First-principles data

Task: estimate the DFT-PBEsol result for the band of the Si-O stretch of OH bonded to Si (mixed with the motion of the slab's own bonds; bend of OH bonded to Si; 2 modes per cell) at the reacting site before the step O-SiMe3* + InMe3 → O-InMe2* + SiMe4 (earlier: SiMe3(NMe2) binds at O-H and loses NMe2 as HNMe2) on α-cristobalite SiO2(101) with 4.9 single silanols per nm² (1.6 nm² cell) (remark: not checked against measurements; rough, from few k-points).
Answer: infrared intensity per cell, sum of the two in-plane polarizations 170 km/mol

Task: estimate the r2SCAN+rVV10 result for the band of the Si-H stretch of SiH bonded to three Si (2 modes per cell) at the reacting site after the step SiHCl3(g) → SiHCl2* + Cl* (at two bonded surface atoms (bare Ge and bare Ge)) on H/Si(110) (H-capped everywhere but the reacting site) (1.3 nm² supercell) (remark: not checked against measurements; the product may have lower forms).
Answer: infrared band strength per cell for out-of-plane polarisation 7.6 km/mol

Task: estimate the rev-vdW-DF2 result for the band of the rock of NH2 bonded to Si (mixed with the Si-N stretch of NH bonded to Hf and Si; the lower in wavenumber of 2 such; one mode per cell) at the reacting site after the step N-H* + HfCp(NMe2)3 → N-Hf(C5H5)(NMe2)2* + HNMe2 on β-Si3N4(0001) with NH2 and NH coverages of 6.0 and 6.0 nm⁻² (1.5 nm² supercell) (remark: not checked against measurements; the product may have lower forms).
Answer: infrared band strength per cell for out-of-plane polarisation 150 km/mol